r2SCAN predicts that ordered Sn0.5Ge1.5C3 (I-4m2, #119) has an E_f of 0.86 eV atom⁻¹.